First-principles data

spinel Ga2ZnO4 (No. 227), neutral vacant oxygen site (VO), O-rich chemical potentials
functional: hybrid DFT (HSE06)
E_form: 5.17 eV

LaSr2SbO6 (No. 14), neutral vacant oxygen site (VO), O-rich chemical potentials
functional: hybrid DFT (HSE06)
E_form: 4.46 eV

Sn4TeS3 (No. 6), neutral vacant tin site (VSn), Sn-rich chemical potentials
functional: r2SCAN+rVV10
E_form: 0.79 eV

TiFeCoGe (F-43m), neutral Co vacancy, Co-rich
functional: DFT (r2SCAN)
E_form: 0.63 eV

VSi2O6 (No. 15), neutral vacant vanadium site (Va_V), V-rich chemical potentials
functional: r2SCAN+U
E_form: 8.97 eV

ZrGeTe3 (No. 148), neutral vacant germanium site (VGe), Ge-rich chemical potentials
functional: r2SCAN+rVV10
E_form: -1.20 eV

Ga2Ta3N (No. 213), neutral vacant nitrogen site (VN), N-rich chemical potentials
functional: DFT (r2SCAN)
E_form: 2.65 eV

V2Mg3O8 (No. 64), neutral vacant vanadium site (Va_V), V-rich chemical potentials
functional: DFT (r2SCAN)
E_form: 13.15 eV

Ni2Gd (No. 227), neutral vacant nickel site (VNi), Ni-rich chemical potentials
functional: DFT (r2SCAN)
E_form: 2.04 eV

LuWN2 (Pnma), neutral N vacancy, N-rich
functional: DFT (r2SCAN)
E_form: 2.31 eV

HgMg3Te4 (No. 215), neutral vacant magnesium site (VMg), Mg-rich chemical potentials
functional: r2SCAN+rVV10
E_form: 3.84 eV

WZnO4 (No. 13), neutral vacant oxygen site (VO), O-rich chemical potentials
functional: DFT (PBEsol)
E_form: 4.92 eV

CdIn2GeN4 (I-42m), neutral N vacancy, N-rich
functional: DFT (r2SCAN)
E_form: 0.92 eV

CaFeP2O7 (P-1), neutral Fe vacancy, Fe-rich
functional: r2SCAN+U
E_form: 3.26 eV

RbNb4O6 (P4/mmm), neutral O vacancy, O-rich
functional: DFT (r2SCAN)
E_form: 5.04 eV

SnInAg2Y2 (No. 156), neutral vacant tin site (VSn), Sn-rich chemical potentials
functional: r2SCAN+rVV10
E_form: 2.82 eV

TaBa2O4 (No. 139), neutral vacant oxygen site (VO), O-rich chemical potentials
functional: DFT (r2SCAN)
E_form: 5.89 eV

PbSr2O4 (No. 55), neutral vacant oxygen site (VO), O-rich chemical potentials
functional: DFT (r2SCAN)
E_form: 2.89 eV

BaMoAs2O8 (No. 12), neutral vacant molybdenum site (VMo), Mo-rich chemical potentials
functional: r2SCAN+U
E_form: 8.57 eV

GaSc3O (No. 221), neutral vacant gallium site (VGa), Ga-rich chemical potentials
functional: DFT (r2SCAN)
E_form: 3.65 eV

Ag11Sr (No. 141), neutral vacant strontium site (VSr), Sr-rich chemical potentials
functional: DFT (r2SCAN)
E_form: 3.30 eV

TlSbTe2 (No. 166), neutral vacant thallium site (VTl), Tl-rich chemical potentials
functional: r2SCAN+rVV10
E_form: 0.67 eV

Sn3AuRb (No. 107), neutral vacant tin site (VSn), Sn-rich chemical potentials
functional: DFT (r2SCAN)
E_form: 0.67 eV

In3GaSnSb2Te (Cm), neutral Te vacancy, Te-rich
functional: r2SCAN+rVV10
E_form: 2.56 eV

BiK3Te3 (No. 198), neutral vacant tellurium site (VTe), Te-rich chemical potentials
functional: r2SCAN+rVV10
E_form: 1.97 eV

AlIn3Sc4 (No. 123), neutral vacant indium site (VIn), In-rich chemical potentials
functional: DFT (r2SCAN)
E_form: 2.20 eV

Ti2CaBaO6 (No. 38), neutral vacant oxygen site (VO), O-rich chemical potentials
functional: DFT (r2SCAN)
E_form: 5.81 eV

LiCuAl2Te4 (I-4), neutral Cu vacancy, Cu-rich
functional: r2SCAN+rVV10
E_form: 0.56 eV

CdAg2GeTe2Se2 (No. 5), neutral vacant silver site (VAg), Ag-rich chemical potentials
functional: DFT (r2SCAN)
E_form: 0.40 eV

Zn2CdS3 (No. 36), neutral vacant cadmium site (VCd), Cd-rich chemical potentials
functional: r2SCAN+rVV10
E_form: 4.38 eV

ZrHf4C5 (No. 87), neutral vacant carbon site (VC), C-rich chemical potentials
functional: DFT (r2SCAN)
E_form: 1.17 eV

MnPt2Si (No. 63), neutral vacant manganese site (VMn), Mn-rich chemical potentials
functional: DFT (r2SCAN)
E_form: 1.95 eV